tetragonal Li2BaGeO4 (I-42m)
functional: SevenNet-0 (machine-learned potential)
remark: without LO-TO splitting
highest phonon wavenumber at q = 0 (without LO–TO splitting): 654 cm-1

tetragonal BaRhIrSn2 (P4/nmm)
functional: PBEsol
remark: without LO-TO splitting
highest phonon wavenumber at q = 0 (without LO–TO splitting): 192 cm-1

trigonal BaRuPtO6 (P312)
functional: PBEsol
remark: without LO-TO splitting
highest phonon wavenumber at q = 0 (without LO–TO splitting): 658 cm-1

trigonal AgCuAl3 (P-3m1)
functional: PBEsol
remark: without LO-TO splitting
highest phonon wavenumber at q = 0 (without LO–TO splitting): 336 cm-1

rhombohedral AgCu2Sn4 (R-3m)
functional: PBEsol
remark: without LO-TO splitting
highest phonon wavenumber at q = 0 (without LO–TO splitting): 179 cm-1

tetragonal NbVRu2 (P4/mmm)
functional: PET-MAD-S 1.6 (machine-learned potential)
remark: without LO-TO splitting
highest phonon wavenumber at q = 0 (without LO–TO splitting): 291 cm-1

tetragonal SrCaAg (I4mm)
functional: PET-OMat-S (machine-learned potential)
remark: without LO-TO splitting
highest phonon wavenumber at q = 0 (without LO–TO splitting): 143 cm-1

Ca6IrAg5 (Cmmm)
functional: PBEsol
remark: without LO-TO splitting
highest phonon wavenumber at q = 0 (without LO–TO splitting): 209 cm-1

tetragonal FrNa2SbS4 (I-42m)
functional: PET-MAD-S 1.6 (machine-learned potential)
remark: without LO-TO splitting
highest phonon wavenumber at q = 0 (without LO–TO splitting): 363 cm-1

rhombohedral BeHgS2 (R3m)
functional: PBEsol
remark: without LO-TO splitting
highest phonon wavenumber at q = 0 (without LO–TO splitting): 589 cm-1

Ti3TaC2N2 (R-3m)
functional: SevenNet-l3i5 (machine-learned potential)
remark: without LO-TO splitting
highest phonon wavenumber at q = 0 (without LO–TO splitting): 666 cm-1

tetragonal PtNi3Al4 (I4/mmm)
functional: PBEsol
remark: without LO-TO splitting
highest phonon wavenumber at q = 0 (without LO–TO splitting): 370 cm-1

CoNiAs (F-43m)
functional: PET-OMat-S (machine-learned potential)
remark: without LO-TO splitting
highest phonon wavenumber at q = 0 (without LO–TO splitting): 274 cm-1

rhombohedral Co3Ga2Al2 (R-3m)
functional: r²SCAN
remark: without LO-TO splitting
highest phonon wavenumber at q = 0 (without LO–TO splitting): 370 cm-1

tetragonal ordered Hf0.5Zr0.5TiAs (I4mm)
functional: PET-OMAD-S (machine-learned potential)
remark: without LO-TO splitting
highest phonon wavenumber at q = 0 (without LO–TO splitting): 331 cm-1

tetragonal Au4Ag5 (I4/mmm)
functional: EAM (force field)
remark: without LO-TO splitting
highest phonon wavenumber at q = 0 (without LO–TO splitting): 155 cm-1

monoclinic ordered Ga0.6Al0.4P0.2As0.8 (Cm)
functional: PBEsol
remark: without LO-TO splitting
highest phonon wavenumber at q = 0 (without LO–TO splitting): 414 cm-1

IrPTe (P213)
functional: PBEsol
remark: without LO-TO splitting
highest phonon wavenumber at q = 0 (without LO–TO splitting): 379 cm-1

CsRbOsO4 (I-4)
functional: SevenNet-0+D3(BJ) (machine-learned potential)
remark: doubtful: it relaxed to a cell whose proportions differ from the given one's by over 8%; without LO-TO splitting
highest phonon wavenumber at q = 0 (without LO–TO splitting): 811 cm-1

monoclinic CdHgZnSe3 (Cm)
functional: PET-OMat-S (machine-learned potential)
remark: without LO-TO splitting
highest phonon wavenumber at q = 0 (without LO–TO splitting): 196 cm-1

orthorhombic Sc6Ir5Pt (Cmmm)
functional: PBEsol
remark: without LO-TO splitting
highest phonon wavenumber at q = 0 (without LO–TO splitting): 337 cm-1

tetragonal In4GaNAs4 (I-4)
functional: PET-OMat-S (machine-learned potential)
remark: without LO-TO splitting
highest phonon wavenumber at q = 0 (without LO–TO splitting): 447 cm-1

MgCdZn2O4 (I-4m2)
functional: PBEsol
remark: without LO-TO splitting
highest phonon wavenumber at q = 0 (without LO–TO splitting): 502 cm-1

hexagonal Hf2NiAsP (P63/mmc)
functional: MACE-MPA-0 (machine-learned potential)
remark: without LO-TO splitting
highest phonon wavenumber at q = 0 (without LO–TO splitting): 427 cm-1